Calculated properties

Compound, Symmetry, Method, Result
Ba2PdPt3, R-3m, DFT (r2SCAN), shear modulus μ 38.1 GPa; Young's modulus 102 GPa; ν 0.34; density ρ 12.6 g/cm³; bulk modulus B 106 GPa; universal anisotropy 0.22
Gd2H2I3Br, P3m1, hybrid DFT (HSE06), calculated smallest direct gap 3.99 eV; calculated band gap with SOC 3.57 eV
HgCd2Se2S, Cmc2_1, r²SCAN+rVV10, S 3p electron count per atom (filled states) 5.1; normalized first moment of the occupied S 3p projected density of states about the VBM -2.48 eV
ZrTa5C6, C2/m, DFT (r2SCAN), D(E_F) with spin-orbit interaction 0.30 per eV per atom; SOC-corrected cohesive energy 8.15 eV atom⁻¹
Ta5Mn4Fe, P4/mmm, DFT (r2SCAN), second-order elastic constant C11 468 GPa; second-order elastic constant C12 132 GPa; second-order elastic constant C13 142 GPa; second-order elastic constant C33 451 GPa; second-order elastic constant C44 96.2 GPa; second-order elastic constant C66 93.2 GPa
Rb2MoBr6, Fm-3m, r²SCAN+U+rVV10, local magnetic moment on Mo 1.61 Bohr magnetons
RbK2PtO4, I-4m2, DFT (r2SCAN), m_e* in the ab plane 6.3 m_0; m_e* along c 13 m_0
Ba6Bi2Al12O27, R3, DFT (r2SCAN), shear modulus μ 46.2 GPa; Young's modulus 118 GPa; ν 0.28; density ρ 4.68 g/cm³; bulk modulus B 87.8 GPa; universal anisotropy 0.04